When rutile-type FeF₂ ((001) plane strained biaxially by +2%) is calculated with PBEsol, the magnetic moment per atom is 0.0 μB per atom. In the lab, FeF2 (amorphous) shows a saturation moment per atom of 1.3 μB (film, approximate; saturated at high field, below 21 K, magnetization).